[SevenNet-l3i5 (machine-learned potential)] AgAu4Sn in No. 216: formation energy = 0.00 eV atom⁻¹
[r2SCAN] AgAu6Pt in No. 139: formation energy = -0.02 eV atom⁻¹
[TM] CdGaIr2 in No. 225: formation energy = -0.07 eV atom⁻¹
[PBEsol] TiNi6As in P4/mmm: formation energy = -0.36 eV atom⁻¹
[r2SCAN] Co2NiPd in No. 156: formation energy = 0.06 eV atom⁻¹
[r2SCAN-L] GeTaV in No. 139: formation energy = -0.09 eV atom⁻¹
[SCAN+rVV10] PbCd2SeTe2 in P3m1 (remark: doubtful: it includes the strain energy of another functional's geometry): formation energy = -0.39 eV atom⁻¹
[revTPSS] C3Cr2Mo2 in No. 12 (remark: doubtful: it includes the strain energy of another functional's geometry): formation energy = -0.08 eV atom⁻¹
[r2SCAN] ClErLa2O4 in No. 123 (remark: not the ground state): formation energy = -3.54 eV atom⁻¹
[r2SCAN+SOC] AlCd3Pt4 in No. 139: formation energy = -0.50 eV atom⁻¹
[BEEF-vdW] AsBGaP in No. 160: formation energy = -0.11 eV atom⁻¹
[HSE06+D3(BJ)] S2Se2Te2Zr3 in No. 156 (remark: doubtful: it includes the strain energy of another functional's geometry): formation energy = -1.25 eV atom⁻¹
[optB88-vdW] Ba2SrAl2SnS9 in P-3m1 (remark: doubtful: it includes the strain energy of another functional's geometry): formation energy = -1.44 eV atom⁻¹
[PBEsol] CoGe4Ni3Ti4 in No. 121: formation energy = -0.68 eV atom⁻¹
[HSE06] CaGa in Pnma: formation energy = -0.47 eV atom⁻¹
[PBEsol] ordered Mg0.25Cd0.75Te in No. 221: formation energy = -0.39 eV atom⁻¹
[PET-OMat-S (machine-learned potential)] ordered Mg0.2Zn0.8S0.6Se0.4 in No. 44: formation energy = -0.88 eV atom⁻¹
[N12] ordered Si0.5Ge0.2Sn0.3 in No. 44: formation energy = 0.13 eV atom⁻¹
[PET-OMAD-S (machine-learned potential)] Al5GaNP3As2 in Pm: formation energy = -0.47 eV atom⁻¹
[r2SCAN] RuSiTa in No. 62: formation energy = -0.70 eV atom⁻¹
[r2SCAN] PdPu in No. 62: formation energy = -0.68 eV atom⁻¹
[MS-PBEl] AuPt2Sr6 in No. 162: formation energy = -0.55 eV atom⁻¹
[PBEsol] Co4Fe3Ni5 in No. 25: formation energy = -0.04 eV atom⁻¹
[r2SCAN-L] As4CdGa2Ge in No. 121: formation energy = -0.26 eV atom⁻¹
[HSE06] ordered Mg0.25Hg0.75Te in No. 215: formation energy = -0.46 eV atom⁻¹
[PBEsol] CIn2V2 in No. 194: formation energy = -0.32 eV atom⁻¹
[LDA] Ir2RuTi in No. 123 (remark: doubtful: it includes the strain energy of another functional's geometry): formation energy = -0.54 eV atom⁻¹
[HSE06] W2CoIrSi2 in R-3m: formation energy = 0.25 eV atom⁻¹
[PET-MAD-S 1.6 (machine-learned potential)] N2ZnZr in No. 141: formation energy = -1.08 eV atom⁻¹
[SCAN+rVV10] AsIn3P2 in No. 115, P-4m2-ordered, unlike-pair fraction 44% (remark: doubtful: it includes the strain energy of another functional's geometry): formation energy = -0.30 eV atom⁻¹
[r2SCAN+SOC] CuPdSc2 in No. 225: formation energy = -0.61 eV atom⁻¹
[mBEEF] AuSbTe2 in Amm2: formation energy = -0.12 eV atom⁻¹